Calculated properties

Formula, System, Method, Remark, Result
monoclinic gallia, C in an interstitial position (C_i), r²SCAN with HSE06 band edges, a lower state may be missing; the host's gap may be too narrow, charge-state transition level (2+/0) referenced to the VBM 3.24 eV; charge-state transition level (2+/0) under the CBM 0.96 eV
isolated neutral H–S diatomic system, "lowest-lying state found, classical elastic scattering, repulsive part of the interaction, vs. relative kinetic energy", scalar-relativistic r²SCAN, not checked against measurements, momentum-transport cross section for collisions at 100 eV 0.737 Å²; momentum-transport cross section for collisions at 300 eV 0.285 Å²; momentum-transport cross section for collisions at 1000 eV 0.0786 Å²; momentum-transport cross section for collisions at 3000 eV 0.0201 Å²